With AM05, we obtain for LaYMo2N6 in Pm a CBM effective mass of 0.78 m_0.
With DFT-r2SCAN, we obtain for Ba3SrCd2Sb4 in Cm a CBM effective mass of 0.31 m_0.
Calculations on CdCN2 in R-3m (+0.75% uniaxial strain along [1-100]) with DFT-PBEsol yield an E_strained − E_unstrained of 0.153 meV per atom and a tension-positive uniaxial stress of 0.596 GPa.
With DFT-r2SCAN, we obtain for Rb2HfCl6 in P-3m1 (remark: doubtful) a hole effective mass mh* harmonically averaged over directions of 1.770 m_0.
With DFT-HSE06, we obtain for Ba2Pd2TeSe in C2/m a hole effective mass mh* harmonically averaged over directions of 0.146 m_0 and a ΔE_mix vs. P63/mmc BaPdTe and P63/mmc BaPdSe of 9.358 meV per atom.
With WC, we obtain for LaAuZnSb2 in P3m1 a calculated band gap of 0.00 eV.
Calculations on WRu4Al3 in I4/mmm (-2.25% uniaxial strain along [100]) with DFT-HSE06 yield a wavenumber of the lowest-lying optical phonon at the Brillouin zone centre (negative if imaginary) of 143.9 1/cm.
Calculations on corundum V2O3 in R-3c (-1% biaxial strain in the (10-10) plane) with MACE-MPA-0 (machine-learned potential) yield an E_strained − E_unstrained of 1.555 meV per atom and a mean in-plane stress σ∥ (positive = tensile) of -2.354 GPa.